First-principles data

Cr2FeGaN (space group P4/mmm), neutral Ga-on-Cr antisite, 30-atom cell / PBEsol (remark: doubtful) / near-Fermi-level density of states (DOS, window half-width ≈ 0.4 eV): 0.856 states/eV per atom / electron spin polarization in an energy window around E_F: -11.98 % / total spin moment m_s of the cell: 7.978 μB / maximum spin magnetic moment on a single atom: 1.092 μB
Ta3W4Mo (space group P4/mmm), Nb substituting for Ta (site 2 of 2), 1 in 12 / r²SCAN+SOC / near-Fermi-level density of states (DOS, window half-width ≈ 0.4 eV): 0.535 states/eV per atom
NbMo2Si6 (space group No. 21), neutral antisite niobium on the molybdenum sublattice (NbMo), 36 atoms per supercell / r2SCAN / near-Fermi-level density of states (DOS, window half-width ≈ 0.4 eV): 0.267 states/eV per atom
Hf6RuIn2 (space group No. 189), gallium on the indium site (GaIn), 1 out of 6 / HSE06 / near-Fermi-level density of states (DOS, window half-width ≈ 0.4 eV): 0.754 states/eV per atom
Nb2Si3C5 (space group No. 156) / BEEF-vdW / near-Fermi-level density of states (DOS, window half-width ≈ 0.4 eV): 0.359 states/eV per atom
NbCrGaC (space group No. 186), selenium on the carbon site (SeC), 1 out of 8 / rev-vdW-DF2 / near-Fermi-level density of states (DOS, window half-width ≈ 0.4 eV): 0.716 states/eV per atom
Mg5Zn3 (space group No. 193), aluminum on the zinc site (AlZn), 1 out of 12 / PBEsol / near-Fermi-level density of states (DOS, window half-width ≈ 0.4 eV): 0.361 states/eV per atom
Mg3Y3RhPd2 (space group P31m) / v2-sregTM / near-Fermi-level density of states (DOS, window half-width ≈ 0.4 eV): 0.719 states/eV per atom
IrPtNi2Si4 (space group No. 6) / TPSS / near-Fermi-level density of states (DOS, window half-width ≈ 0.4 eV): 0.265 states/eV per atom
CaPd2In7 (space group No. 139), neutral antisite calcium on the palladium sublattice (CaPd), 30 atoms per supercell / vdW-DF-cx / near-Fermi-level density of states (DOS, window half-width ≈ 0.4 eV): 0.392 states/eV per atom
ZrTa3C4 (space group No. 47), neutral tantalum monovacancy (VTa) (site 1 of 2), 32 atoms per supercell / PBEsol (remark: doubtful) / near-Fermi-level density of states (DOS, window half-width ≈ 0.4 eV): 0.262 states/eV per atom
IrPb4 (space group No. 125) / r2SCAN / near-Fermi-level density of states (DOS, window half-width ≈ 0.4 eV): 0.460 states/eV per atom